ZrTi₃Nb₃(001) (No. 11), thickness t = 14.6 Å / r2SCAN / mean distance to the nearest neighbour 2.721 Å / distance between the film's outermost nuclei 13.98 Å / shortest distance between two atoms 2.644 Å
ordered MgS₀.₅Se₀.₅(110) (No. 122), thickness t = 10.2 Å / HSE06 / mean distance to the nearest neighbour 2.437 Å / distance between the film's outermost nuclei 8.511 Å / shortest distance between two atoms 2.354 Å
Pb₂HgO₂Cl₂(010) (No. 12), thickness t = 9.7 Å / r2SCAN / mean distance to the nearest neighbour 2.369 Å / distance between the film's outermost nuclei 7.829 Å / shortest distance between two atoms 2.013 Å
Mg2C (Fm-3m), (111) surface, 12.5 Å film / HSE06 / mean distance to the nearest neighbour 2.343 Å / distance between the film's outermost nuclei 10.95 Å / shortest distance between two atoms 2.339 Å
Nb₁₁Mo(010) (No. 65), thickness t = 20.8 Å / r2SCAN / mean distance to the nearest neighbour 2.796 Å / distance between the film's outermost nuclei 18.54 Å / shortest distance between two atoms 2.722 Å
Nb₈W(110) (No. 139), thickness t = 13.8 Å / r2SCAN / mean distance to the nearest neighbour 2.787 Å / distance between the film's outermost nuclei 11.47 Å / shortest distance between two atoms 2.739 Å
CuSnSbSe₃(010) (No. 11), thickness t = 8.0 Å / PBEsol / mean distance to the nearest neighbour 2.522 Å / distance between the film's outermost nuclei 6.301 Å / shortest distance between two atoms 2.341 Å
Zr2RuGe2 (P4/mbm), (100) surface, 6.4 Å film / r2SCAN / mean distance to the nearest neighbour 2.635 Å / distance between the film's outermost nuclei 5.565 Å / shortest distance between two atoms 2.504 Å
PtGaS (P21), (001) surface, 8.4 Å film / r2SCAN / mean distance to the nearest neighbour 2.355 Å / distance between the film's outermost nuclei 6.942 Å / shortest distance between two atoms 2.287 Å
Rb₂NaRuF₆(110) (No. 225), thickness t = 12.0 Å / r2SCAN / mean distance to the nearest neighbour 2.192 Å / distance between the film's outermost nuclei 11.55 Å / shortest distance between two atoms 1.938 Å
Zr₂PtSi₂Ge, thin film exposing the (100) face, thickness ≈ 8 Å, indices referred to the ordered cell, Ta substituted for the outermost Ge / PBEsol / mean distance to the nearest neighbour 2.543 Å / height between the outermost atoms 6.456 Å / distance from a replaced site to the nearest atom of the rest of the film 2.513 Å
RhNi3 (P63/mmc), (10-10) surface, 8.8 Å film / r2SCAN / mean distance to the nearest neighbour 2.457 Å / distance between the film's outermost nuclei 7.203 Å / shortest distance between two atoms 2.409 Å
LaRuCoB₂(100) (No. 119), thickness t = 5.6 Å / r2SCAN / mean distance to the nearest neighbour 2.192 Å / distance between the film's outermost nuclei 4.100 Å / shortest distance between two atoms 1.911 Å
Mg₂Pd₂Ag₉Au₃ (No. 38) / r2SCAN (remark: doubtful: the k-mesh, or the interpolation on it, may be too coarse) / mean distance to the nearest neighbour 2.849 Å / lattice constant a 5.704 Å / lattice constant b 5.699 Å / lattice constant c 16.72 Å
rhodium diantimonide(001) (No. 14), thickness t = 9.0 Å / r2SCAN / mean distance to the nearest neighbour 2.567 Å / distance between the film's outermost nuclei 7.062 Å / shortest distance between two atoms 2.515 Å
V₄Ni₂P₃(010) (No. 38), thickness t = 20.9 Å / PBEsol / mean distance to the nearest neighbour 2.301 Å / distance between the film's outermost nuclei 19.48 Å / shortest distance between two atoms 2.181 Å
SrNiGa₃(100) (No. 107), thickness t = 8.5 Å / r2SCAN / mean distance to the nearest neighbour 2.559 Å / distance between the film's outermost nuclei 6.587 Å / shortest distance between two atoms 2.374 Å
AgInSeTe(112̄0) (No. 160), thickness t = 8.9 Å / r2SCAN / mean distance to the nearest neighbour 2.661 Å / distance between the film's outermost nuclei 8.221 Å / shortest distance between two atoms 2.580 Å
FeCoNi3 (R3m), (11-20) surface, 8.6 Å film / PBEsol / mean distance to the nearest neighbour 2.382 Å / distance between the film's outermost nuclei 7.385 Å / shortest distance between two atoms 2.316 Å
VMoRu(101) (No. 129), thickness t = 11.5 Å / r2SCAN / mean distance to the nearest neighbour 2.492 Å / distance between the film's outermost nuclei 10.46 Å / shortest distance between two atoms 2.284 Å
ordered InTe₀.₅S₀.₅ (No. 160), two-dimensional crystal, 1 monolayer / HSE06+D3 / mean distance to the nearest neighbour 2.685 Å / height between the outermost atoms 5.288 Å / lattice constant a 4.103 Å
Y₅GeTe₄, thin film exposing the (001) face, ~9 Å thick, outermost Y replaced by La / PBEsol / mean distance to the nearest neighbour 2.948 Å / height between the outermost atoms 6.649 Å / distance from a replaced site to the nearest atom of the rest of the film 2.877 Å
MnPdNiGa(100) (No. 119), thickness t = 9.5 Å / r2SCAN / mean distance to the nearest neighbour 2.537 Å / distance between the film's outermost nuclei 8.093 Å / shortest distance between two atoms 2.430 Å
copper aluminum selenide(112̄0) (No. 160), thickness t = 11.9 Å / r2SCAN / mean distance to the nearest neighbour 2.353 Å / distance between the film's outermost nuclei 10.96 Å / shortest distance between two atoms 2.293 Å